Computed values

formula & symmetry & system & theory & remark & Fermi contact hyperfine coupling a$_{iso}$ of ¹⁷O [MHz] & uniaxial hyperfine constant b of the oxygen-17 nucleus (A∥ = a + 2b) [MHz] \\
\hline
alpha-Al$_{2}$O$_{3}$ & R$\bar{3}$c, no. 167 & Si on the Al site next to Ca on the Al site, charge +2, spin 1, about C1 symmetry, nucleus: O with 4 Al at 1.88 to 2.15 Å and 1 O at 2.13 Å, 7.14 Å from the atom with the most spin & r2SCAN on HSE06 geometries & in a test radical the isotropic part was over 25% off the all-electron value & -38.6 & -36.7 \\